Computed values

C_i near SiO$_2$ on polar-face 4H-SiC (model 3), 5.0 Å into the amorphous SiO2 from interface 2, the C face, (000-1), of 4H-SiC against SiO2, bonded to 1 O + 1 Si at charge +2, bonded to 1 O + 2 Si at charge -2
functional: HISS
remark: one site in one model; includes a wider rearrangement of the stack; not converged with the cell's size; the same calculation in HSE06 missed its lab check
trap energy E$_T$ − E$_V$ for the +2/0 transition, with E$_V$ of 4H-SiC: 0.48 eV